Crystal  Symmetry  Case  experiment  Method  Remark  Result
silica  P6<sub>2</sub>22, hexagonal  -  -  RPBE  doubtful: it includes the strain energy of another functional's geometry  energy relative to the rutile structure -211.5 meV/atom
FeCr<sub>2</sub>S<sub>2</sub>Se<sub>2</sub>  C2/m, monoclinic  -  -  MACE-MPA-0 (machine-learned potential)  -  formation energy -0.46 eV per atom
HfZrTa2O8  P-4m2  -  -  DFT (PBE)  -  formation energy -2.87 eV per atom
GeSe  -  sheet, on the lattice of GeS  -  optB88-vdW  doubtful: it relaxed to a cell whose proportions differ from the given one's by over 8%  lowest optical phonon at the zone centre (negative if imaginary) 59.39 cm⁻¹
KLiTa<sub>2</sub>O<sub>6</sub>  R32, rhombohedral  -  -  SevenNet-l3i5 (machine-learned potential)  without LO-TO splitting  highest zone-center phonon frequency 900 cm⁻¹
Ta<sub>2</sub>ZnGe  Pmmm, orthorhombic  -  -  PET-OMat-S (machine-learned potential)  -  volume 16.5 Å³ per atom
PrCuAl3  I4mm  +2.25% shear strain between [110] and [001]  -  DFT (PBEsol)  -  net magnetic moment 0.43 μB per atom
Al4B4P5As3  P3m1  -  -  MACE-MPA-0 (machine-learned potential)  -  lowest optical phonon at the zone centre (negative if imaginary) 39.40 cm⁻¹
Ag<sub>2</sub>CdGeS<sub>4</sub>  Pmn2<sub>1</sub>, orthorhombic  -  Ag2CdGeS4 (orthorhombic): band gap = 2.32 eV  GLLB-SC  -  theoretical band gap 1.71 eV
Bi<sub>3</sub>V<sub>3</sub>N<sub>8</sub>  Pm, monoclinic  uniaxially strained by -2.4% along [100]  -  DFT (PBE)  -  volume 16.6 Å³ per atom
Sn4SSeTe2  P2/m  -  -  rev-vdW-DF2  -  theoretical band gap 0.00 eV
lithium iron nitride  Ibam, orthorhombic  at 8 GPa  -  DFT (PBEsol)  -  longest distance from N to its first shell of neighbours 2.065 Å; change in volume -6.144 %